{"compound": "HCHO* → HCO* + H* step on the (111) facet of Rh precovered with 1.3 hfac per nm²", "system": "1.57 nm² cell, hfac: hexafluoroacetylacetonate", "method": "rev-vdW-DF2", "length of the breaking C-H bond in the transition state [Å]": 1.43, "transition-state imaginary-mode wavenumber with immobile slab atoms, sign dropped [1/cm]": 505, "q_ads(TS), net Bader charge [e]": -0.32, "zero-point vibrational energy correction to the forward reaction barrier [eV]": -0.15}
{"compound": "decomposition of CH₃CH₂C* into CH₃CHC* and H* over Si/Ti-terminated TiSi₂(131) in the C54 phase (lattice constants ordered a < b < c)", "method": "rev-vdW-DF2", "length of the breaking C-H bond in the transition state [Å]": 1.65, "transition-state imaginary-mode wavenumber with immobile slab atoms, sign dropped [1/cm]": 776, "q_ads(TS), net Bader charge [e]": -1.88, "zero-point vibrational energy correction to the forward reaction barrier [eV]": -0.16}
{"compound": "the reaction CH2CH(CH)O* + O* → CHCH(CH)O* + OH* on Ir(100)", "method": "rev-vdW-DF2", "length of the breaking C-H bond in the transition state [Å]": 1.43, "transition-state H–O distance for the bond being formed [Å]": 1.25, "transition-state imaginary-mode wavenumber with immobile slab atoms, sign dropped [1/cm]": 1602, "q_ads(TS), net Bader charge [e]": -1.24, "zero-point vibrational energy correction to the forward reaction barrier [eV]": -0.18}